First-principles data

With rev-vdW-DF2, we obtain for a 2D sheet of monoclinic LiNH2O3 (P2_1/c) (1L) an average electron effective mass of 3.10 m₀.